DFT results

* VNa3S3Se in R3m, rhombohedral: DFT-r2SCAN (remark: without LO-TO splitting) ω_max(Γ) 487 cm-1
* ZnLiRbF6 in P312, trigonal, -1.5% uniaxial deformation along [0001]: DFT-HSE06 (remark: without LO-TO splitting) ω_max(Γ) 472 cm-1
* Ga5As4Sb in I-4m2, tetragonal: DFT-PBEsol (remark: without LO-TO splitting) ω_max(Γ) 266 cm-1
* InTi3 in I4/mmm, tetragonal, -1% uniaxial deformation along [001]: DFT-r2SCAN (remark: without LO-TO splitting) ω_max(Γ) 268 cm-1